Simulation summary

formula & case & method & remark & O K-edge NEXAFS onset shift referenced to the same atom without the defect [eV] & defect-induced shift of the same atom's O K-edge absorption centroid [eV] \\
\hline
low-density a-InGaZnO$_4$ (ρ = 5.53 g/cm³) & O atom (neighbours Ga at 1.82 Å (which has 4 O), Zn at 2.02 Å (5 O), In at 2.08 Å (5 O); 2.38 Å from the defect) at an O vacancy (charge +2; the missing O was bonded to 1 In and 2 Ga; nearest metals In at 2.3 Å, Ga at 2.5 Å, Zn at 2.9 Å, Ga at 3.1 Å and Ga at 3.5 Å) & LAK with a full core hole on r2SCAN geometries & such values missed their lab check; a learned potential made the glass & 0.04 & -0.17 \\